Calculated properties

4H-SiC in P63mc, silicon-site copper, 4H polytype, charge 0, spin 3/2, on the hexagonal site of Si, about C3v symmetry, nucleus: C with 3 Si at 1.86 to 1.87 Å and 1 Cu at 2.01 Å, 2.01 Å from the atom with the most spin, mean of 3 alike; r2SCAN on HSE06 geometries; spin-up minus spin-down electron count in the atom's Voronoi cell 0.386 electrons
β-Si3N4 in P63/m, O on N's site next to P on Si's site, charge +1, spin 1/2, on the N site with 3 Si at a mean 1.73 Å, about Cs symmetry, nucleus: Si with 4 N at 1.70 to 1.78 Å, 2.89 Å from the atom with the most spin, mean of 2 alike; DD-PBE0 on HSE06 geometries (remark: this charge is never the stable one); spin-up minus spin-down electron count in the atom's Voronoi cell 0.002 electrons
Si, substitutional manganese dopant, charge 0, spin 3/2, about C3v symmetry, nucleus: Mn with 4 Si at 2.42 to 2.48 Å, part of the defect and with the most spin; PBEsol on HSE06 geometries (remark: may be spin-contaminated); spin-up minus spin-down electron count in the atom's Voronoi cell 3.450 electrons
α-quartz SiO2, defect pair of the oxygen vacancy and the oxygen vacancy, charge -1, spin 1/2, about C2 symmetry, nucleus: Si with 2 O at 1.68 Å and 2 Si at 2.53 Å, with the most spin; r2SCAN on HSE06 geometries; spin-up minus spin-down electron count in the atom's Voronoi cell 0.329 electrons
baddeleyite (ZrO2), defect pair of oxygen-site nitrogen and the oxygen vacancy, charge 0, spin 1/2, on the O site with 4 Zr at a mean 2.21 Å and the O site with 3 Zr at a mean 2.09 Å, about C1 symmetry, nucleus: Zr with 5 O at 2.06 to 2.29 Å and 1 N at 2.09 Å, 3.48 Å from the atom with the most spin; DD-PBE0 on HSE06 geometries; spin-up minus spin-down electron count in the atom's Voronoi cell 0.187 electrons
monoclinic HfO2 in P21/c, hafnium-site nickel, charge -1, spin 1/2, about C1 symmetry, nucleus: Ni with 6 O at 1.86 to 2.22 Å, part of the defect and with the most spin; DFT-HSE06 (remark: the ground state is unsure); spin-up minus spin-down electron count in the atom's Voronoi cell 1.025 electrons; integrated s spin density inside the atomic PAW sphere 0.007 electrons; p-projected spin magnetization within the atom's PAW sphere 0.004 electrons; d-orbital spin population in the atom's PAW sphere 1.003 electrons
HfZrO4 in Pc, defect pair of the hafnium vacancy and the oxygen vacancy, polar orthorhombic phase, Hf and Zr in alternate (001) planes, charge -3, spin 1/2, on the O site with 2 Hf and 1 Zr at a mean 2.11 Å, about C1 symmetry, nucleus: Zr with 6 O at 2.02 to 2.28 Å, with the most spin; DD-PBE0 on HSE06 geometries; spin-up minus spin-down electron count in the atom's Voronoi cell 0.391 electrons
AlN, nitrogen on the aluminum site, charge +3, spin 1/2, about Cs symmetry, nucleus: Al with 4 N at 1.88 to 1.91 Å, 4.77 Å from the atom with the most spin, mean of 2 alike; DD-PBE0 on HSE06 geometries; spin-up minus spin-down electron count in the atom's Voronoi cell 0.000 electrons